Ca3Ga4Sn2 (C2/m, No. 12) by PET-OMat-S (machine-learned potential) -> lowest zone-centre optic mode frequency (negative when imaginary) 43.44 cm⁻¹
Co6CuNi5 (Immm) by EAM (force field) -> lowest zone-centre optic mode frequency (negative when imaginary) 120.3 cm⁻¹
LiHf3O6 (Cm, No. 8) by MACE-MPA-0 (machine-learned potential) -> lowest zone-centre optic mode frequency (negative when imaginary) 76.49 cm⁻¹
InBSb2 (R3m, No. 160) by PET-OMat-S (machine-learned potential) -> lowest zone-centre optic mode frequency (negative when imaginary) 35.72 cm⁻¹
CoPtAgAl3 (I4/mmm, No. 139) by PET-OMat-S (machine-learned potential) -> lowest zone-centre optic mode frequency (negative when imaginary) 60.18 cm⁻¹
tetragonal CaTiO3 (I4/mcm, No. 140), +1.5% uniaxial strain along [110], other dimensions held by MACE-MPA-0 (machine-learned potential) -> lowest zone-centre optic mode frequency (negative when imaginary) -157.4 cm⁻¹
YRh2GaSi (P4/nmm, No. 129) by DFT-PBEsol -> lowest zone-centre optic mode frequency (negative when imaginary) 70.45 cm⁻¹
Ir7In (Fm-3m) by DFT-PBEsol -> lowest zone-centre optic mode frequency (negative when imaginary) 83.50 cm⁻¹